We ran r2SCAN+rVV10 on the etch step (*N)2(*NH)SiF + HF(g) + HF(g) → (*N)(*NH)SiF2 + *NH + HF(g) (HF breaking the Si-N back bond (to *N), with a second HF as the proton's relay) on non-crystalline Si$_{3}$N$_{4}$ with surface concentrations [NH$_{2}$] = 4.3 nm⁻² and [NH] = 4.3 nm⁻² (central Si with r(Si–F) = 1.61 Å and r(Si–N) = 1.70, 1.78, 1.82 Å before reaction, scissile bond 1.78 Å, A$_{cell}$ = 1.16 nm²) (remark: not checked against measurements; its edge-sharing tetrahedra may be unusually reactive; one patch of a glass that a learned potential made; one site of one small amorphous model; the surface is metastable, as it has a lower form) and found that its relative energy of the separated products (separated reactants = 0) is -1.39 eV and its energy of the adsorbed products relative to the separated reactants is -1.96 eV.

We ran RPBE ΔSCF on r2SCAN+rVV10 geometries on an O atom (bonded to Mo, and to Ir of the surface) of intact adsorbed MoOCl4 on Ir(111) with a quarter monolayer of O adsorbed at fcc hollows in a (2×2) pattern (0.98 nm⁻² coverage) (remark: its lab check passed, but had no case like this; at best metastable, as a reacted form is lower) and found that its O 1s BE (vs. E$_{F}$, one-point calibration to experiment) is 530.30 eV.